We ran r2SCAN on Ca-substituted InAs (F-43m, In-site dopant fraction 6.25%, dopant concentration 1.1×10²¹ cm⁻³) (periodic array of neutral dopants, at the undoped r2SCAN+rVV10 lattice, site symmetry -43m) (remark: not checked against measurements) and found that its average distance from Ca to its nearest neighbors is 2.786 Å, its displacement Δr of Ca relative to the host lattice site is 0.00 Å and its average nearest-neighbor distance of the replaced atom in the undoped crystal is 2.634 Å.